Task: estimate the HSE06 (partly with r2SCAN force constants) + T-matrix and Boltzmann transport result for Ag replacing C in zinc-blende SiC (+3 charge state, excluding phonon scattering by free carriers) (remark: the same calculation in r2SCAN missed its lab check on dopants that give free carriers; the defect's scattering is probably a little low; from a small supercell, whose images affect the defect strongly).
Answer: lattice thermal conductivity at room temperature for a defect concentration of 1 × 10¹⁷ cm⁻³ 522 W/mK, phonon thermal conductivity at room temperature and a defect density of 1 × 10¹⁸ cm⁻³ 489 W/mK, k$_L$ (300 K, defect conc. 1e19 cm⁻³) 391 W/mK and lattice thermal conductivity κ$_L$ (300 K, 1e20 defects/cm³) 173 W/mK

Task: estimate the r2SCAN result for Ti solute at the Σ13 (320)/[001] symmetrical tilt grain boundary of fcc Cu (most favorable segregation site, 1 solute per 0.69 nm²).
Answer: nearest Cu neighbor distance of the Ti solute 2.68 Å, Bader charge of the Ti solute 1.43 e, atomic magnetic moment of the Ti solute, Hirshfeld partitioning 0.00 μ_B and volume of the Voronoi polyhedron around the Ti solute 14.0 Å³